SevenNet-l3i5 (machine-learned potential) run on Ag4In3Sn2Sb (space group P3m1, no. 156) finished: bulk modulus K = 55 GPa
PET-OMAD-S (machine-learned potential) run on Ba3Au2Hg2Sb4 (space group P-3m1, no. 164) finished: bulk modulus K = 44 GPa
PET-OMAD-S (machine-learned potential) run on Pb3HgS4 (space group P1) finished: bulk modulus K = 41 GPa
SevenNet-0+D3(BJ) (machine-learned potential) run on hafnium germanate (space group C2/m, no. 12) finished: bulk modulus K = 146 GPa; vs experiment: HfGeO4 (I41/a): bulk modulus 242 GPa
PET-OMat-S (machine-learned potential) run on ZrTaC2 (space group P-3m1, no. 164) finished: bulk modulus K = 259 GPa
DFT-PBEsol run on MnFeSi2 (space group Fm-3m, no. 225) finished: bulk modulus K = 256 GPa
DFT-r2SCAN run on Co7Ni (space group Fm-3m, no. 225) finished: bulk modulus K = 214 GPa
PET-MAD-S 1.6 (machine-learned potential) run on CuCdAlTe3 (space group Cm, no. 8) finished: bulk modulus K = 47 GPa
DFT-HSE06 run on RbInAsH (space group P63mc, no. 186) finished: bulk modulus K = 29 GPa
DFT-PBEsol run on Ba3Ga2Ge2 (space group Immm) finished: bulk modulus K = 36 GPa
DFT-r2SCAN run on MnFe4Pt3Co4 (space group Pmmm, no. 47) finished: bulk modulus K = 186 GPa
EAM (force field) run on Cu2Ag (space group C2/m, no. 12) finished: bulk modulus K = 129 GPa
PET-OMat-S (machine-learned potential) run on La4PdIrSn8 (space group Cm) finished: bulk modulus K = 61 GPa
DFT-r2SCAN run on Y3PdNiCuGa3 (space group P-6, no. 174), on the lattice of Y3PdNiCuAl3 finished: bulk modulus K = 88 GPa
PET-OMAD-S+D3(BJ) (machine-learned potential) run on AgCd2InSe4 (space group I-42m, no. 121) finished: bulk modulus K = 57 GPa
DFT-PBEsol run on Ag7Cu (space group C2/m, no. 12) finished: bulk modulus K = 123 GPa